Simulation summary

amorphous Al₂O₃/amorphous InGaZn₄O₇ heterostructure, Zn atom (bonded to 3 O at 1.97 to 2.11 Å and 1 N at 2.05 Å; bonded to the added N; 0.4 Å into the amorphous InGaZn4O7 from the interface) at an O vacancy with 2 N in place of 2 O beside it (charge +3; spin moment 1 μB; 0.8 Å into the amorphous Al2O3 from the interface) in a stack by PBEsol ΔSCF on HSE06 geometries (remark: atoms' shifts narrowly missed their lab check; one small model of the interface; includes a wider rearrangement of the stack; atoms move off their sites) → initial-state contribution to the Zn 2p core-level shift relative to the same atom without the defect 1.14 eV, core-hole screening contribution to the Zn 2p shift with respect to the same atom in the absence of the defect -0.40 eV